Simulation summary

At the r²SCAN level, AgC3N4H2 (Pna21, #33) shows a bulk modulus of 20 GPa. According to r2SCAN+rVV10, Sn5Te6 (C2/m, #12) has a bulk modulus of 39 GPa. According to r2SCAN+rVV10, lanthanum arsenate (I41/amd, #141) has a bulk modulus of 123 GPa. At the r2SCAN+rVV10 level, Nb2Ru6B (Fm-3m, #225) shows a bulk modulus of 297 GPa. According to r²SCAN, Ca3Ag2In9 (Immm, #71) has a bulk modulus of 51 GPa. According to r²SCAN, Ba6PdAu2 (Pnnm, #58) has a bulk modulus of 17 GPa. According to r²SCAN, Cu4Te5Se (Pmmn, #59) has a bulk modulus of 58 GPa. At the r²SCAN level, Na2GeS3 (P21/c, #14) shows a bulk modulus of 21 GPa. At the r²SCAN level, Zr2Se (Pnnm, #58) shows a bulk modulus of 125 GPa. According to r²SCAN, SmMnSi (P4/nmm) has a bulk modulus of 81 GPa. According to r2SCAN+U, LiMnSnO4 (Imma, #74) has a bulk modulus of 111 GPa. At the r²SCAN level, Nb4CoSi (P4/mcc, #124) shows a bulk modulus of 200 GPa. At the r²SCAN level, BaInAlTe4 (P4/nbm, #125) shows a bulk modulus of 22 GPa. At the r²SCAN level, Sc2Co3Ga5 (Ibam, #72) shows a bulk modulus of 126 GPa. At the r²SCAN level, rorisite (calcium fluorochloride) (P4/nmm, #129) shows a bulk modulus of 56 GPa. At the r²SCAN level, ScTcSn4 (I4/mcm, #140) shows a bulk modulus of 94 GPa. At the r2SCAN+rVV10 level, Rb2U3O8(TeO3)2 (P-1, #2) shows a bulk modulus of 36 GPa. According to r²SCAN, La3AlTe6 (Cmc21) has a bulk modulus of 38 GPa. At the r2SCAN+U level, monoclinic cobalt metavanadate shows a bulk modulus of 60 GPa. At the r²SCAN level, Zr5AgPb3 (P63/mcm) shows a bulk modulus of 108 GPa. At the GGA-PBEsol level, TiNb2C2 (R-3m) shows a bulk modulus of 236 GPa. At the r²SCAN level, Y4NiMn3O12 (P-1, #2) shows a bulk modulus of 187 GPa. According to r²SCAN, Ti5FeCo6 (Immm) has a bulk modulus of 167 GPa. At the r2SCAN+rVV10 level, In4Sb3P (P-43m, #215) shows a bulk modulus of 50 GPa. At the r²SCAN level, SmScSi (I4/mmm, #139) shows a bulk modulus of 75 GPa. At the r²SCAN level, CuPdF4 (C2/m) shows a bulk modulus of 93 GPa. At the r²SCAN level, Sc3SiC (Pm-3m) shows a bulk modulus of 114 GPa. At the r²SCAN level, ZrNb2H6 (Immm) shows a bulk modulus of 169 GPa. At the r2SCAN+U level, wolframite-type gallium tantalate shows a bulk modulus of 224 GPa. According to r2SCAN+rVV10, GeP2S6 (R3, #146) has a bulk modulus of 28 GPa. According to r²SCAN, HgAl2S4 (I-4, #82) has a bulk modulus of 44 GPa. According to r2SCAN+rVV10, MgSb4Te7 (P-3m1, #164) has a bulk modulus of 33 GPa.